First-principles data

## Y<sub>2</sub>O<sub>2</sub>BrI (space group P4mm), ultrathin sheet, 1L
DFT-LDA results
calculated band gap: 3.4 eV

## In<sub>2</sub>Ga<sub>5</sub>As<sub>6</sub>Sb (space group Imm2), neutral arsenic-site vacancy (V<sub>As</sub>) (site 2 of 6), 28-atom simulation cell
r²SCAN results
remark: doubtful
net spin moment of the cell: 0.000 μB
largest spin moment on one atom: 0.000 μB

## FePb2C6N6 (space group P-3)
HSE results
calculated band gap: 4.8 eV

## Tl<sub>2</sub>HfSe<sub>3</sub> (thallium hafnium selenide) (space group P2<sub>1</sub>/m), ultrathin sheet, 1L
optB88-vdW results
calculated band gap: 0.9 eV

## Cu-Sn compound Cu<sub>3</sub>Sn (space group P6<sub>3</sub>/mmc), (0001) facet, 4.2 Å thick
DFT-LDA results
work function: 4.8 eV

## Sn<sub>3</sub>BiTe<sub>4</sub> (tin bismuth telluride) (space group R-3m), neutral oxygen at an interstitial site (O<sub>i</sub>), 32-atom simulation cell
r²SCAN results
density of states within about 0.4 eV of the Fermi level: 0.338 states/eV per atom

## BaPbTi2O6 (space group Pmm2)
HSE results
calculated band gap: 3.3 eV

## CaZnHf<sub>2</sub>N<sub>4</sub> (calcium zinc hafnium nitride) (space group Cmcm), lithium-for-zinc substitution (Li<sub>Zn</sub>), 1 in every 4 substituted
GGA-PBEsol results
substitution energy: -0.3 eV

## YAu<sub>2</sub>Al<sub>4</sub>Si (yttrium gold aluminum silicide) (space group P4/nmm), indium-for-gold substitution (In<sub>Au</sub>) (5-fold site), 1 in every 8 substituted
r²SCAN results
substitution energy: 2.6 eV

## wurtzite ZnO (space group P63mc), As substituting for Zn, 1 in 24
AM05 results
remark: doubtful: it includes the strain energy of another functional's geometry
substitution energy: 2.9 eV

## FeTeO<sub>3</sub>F (space group P2<sub>1</sub>/c)
r²SCAN results
remark: not the ground state
largest spin moment on one atom: 4.050 μB

## CuBSSe (space group I2<sub>1</sub>2<sub>1</sub>2<sub>1</sub>), aluminum-for-boron substitution (Al<sub>B</sub>), 1 in every 10 substituted
GGA-PBEsol results
calculated widest gap near the Fermi level: 1.522 eV
calculated gap between filled and empty levels: 1.522 eV

## (110) RhNaRb₂F₆ surface (space group Fm3̄m), 6.0 Å thick film
HISS results
electron affinity: 1.9 eV

## WO3 (space group Pm-3m), Ga substituting for W, 1 in 8
DFT-LDA results
remark: doubtful
calculated widest gap near the Fermi level: 0.300 eV
experiment: WO3 (P21/c): band gap 2.8 eV (n-type)

## CoPdSb<sub>2</sub> (cobalt palladium antimonide) (space group P-3m1), (10-10) facet, 10.3 Å thick
r²SCAN results
surface energy: 0.9 J/m2

## Tl<sub>2</sub>O (thallium oxide) (space group R-3m)
DFT-LDA results
remark: doubtful: the gap is so narrow that the bands may be inverted
mean electron effective mass: 0.11 m_e

## cubic Y2O3 (space group Ia-3), As substituting for O, 1 in 24
r²SCAN results
net spin moment of the cell: 1 μB
largest spin moment on one atom: 0.312 μB

## La2Al2Se (space group R-3m), (10-11) surface, 14.9 Å film
GGA-PBEsol results
work function: 2.8 eV

## V2W, (10-10) film, about 11 Å thick ({211} on the underlying cubic axes)
HSE results
work function: 4.0 eV

## Ba<sub>3</sub>ScTi<sub>2</sub>O<sub>9</sub> (barium scandium titanium oxide) (space group P-3m1), neutral barium-site vacancy (V<sub>Ba</sub>) (site 1 of 2), 30-atom supercell, referenced to the pure elements
MACE-MPA-0 (machine-learned potential) results
formation energy: 8.8 eV

## Co-Cu compound CoCu (space group P3m1)
DFT-LDA results
density of states within about 0.4 eV of the Fermi level: 0.918 states/eV per atom
spin polarisation near the Fermi level: -42.81 %
largest spin moment on one atom: 1.483 μB

## Ti7BiGa4N4 (space group Cm), close pair
HSE12s results
remark: doubtful: it includes the strain energy of another functional's geometry
interaction energy of the pair (negative for attraction): -3.845 eV

## ZnN<sub>6</sub> (zinc nitride) (space group P1), nickel-for-zinc substitution (Ni<sub>Zn</sub>), 1 in every 4 substituted
r²SCAN results
remark: doubtful: a label or description may not fit the structure that was computed
mean distance from the doped site to its 4 nearest neighbours: 2.047 Å

## GaAl<sub>2</sub>Te<sub>3</sub> (gallium aluminum telluride) (space group C2/m), ultrathin sheet, 1L
DFT-LDA results
calculated smallest direct gap: 1.686 eV

## Ni<sub>5</sub>Ga<sub>2</sub>Sb (nickel gallium antimonide) (space group I4/mmm), neutral gallium antisite on the antimony site (Ga<sub>Sb</sub>), 32-atom simulation cell
r²SCAN+SOC results
density of states within about 0.4 eV of the Fermi level: 0.539 states/eV per atom

## Au-Ag-Ga compound Au<sub>3</sub>Ag<sub>3</sub>Ga (space group P6<sub>3</sub>/m)
GGA-PBEsol results
lowest optical phonon at the zone centre (negative if imaginary): 55.89 cm⁻¹

## NaSrAs (sodium strontium arsenide) (space group F-43m), (110) facet, 10.1 Å thick
HISS+SOC results
ionization energy: 3.9 eV

## InAl<sub>3</sub>As<sub>3</sub>Sb(11-20) surface (space group R3m), 4.2 Å thick
GGA-PBEsol results
electron affinity: 3.8 eV

## Fe4Pt2Pd5Ni5 (space group Cm)
HSE results
remark: doubtful: it includes the strain energy of another functional's geometry
formation energy: -0.4 eV/atom

## ScInAlN<sub>3</sub> (scandium indium aluminum nitride) (space group P2/m), neutral nitrogen-site vacancy (V<sub>N</sub>) (next to 1 Al, 3 In and 2 Sc), 48-atom simulation cell
vdW-DF-cx results
calculated widest gap near the Fermi level: 1.351 eV
calculated gap between filled and empty levels: 0.000 eV

## V3Te2 (space group I4/mmm)
HISS+SOC results
density of states within about 0.2 eV of the Fermi level: 0.371 states/eV per atom

## Pt-Pd-Au compound Pt<sub>4</sub>PdAu (space group P4/mmm), (110) facet, 7.9 Å thick
vdW-DF2 results
work function: 5.9 eV